| Compound | Space group | System | Method | Result |
|---|---|---|---|---|
| Cd3ZnS4 | P-43m | +1.5% shear strain between [001] and [110] | Stillinger-Weber (force field) | energy relative to the unstrained cell 0.723 meV/atom; shear stress 0.645 GPa |
| PbLaV2O5 | P4/mmm | - | PBEsol | energy of formation -2.28 eV per atom |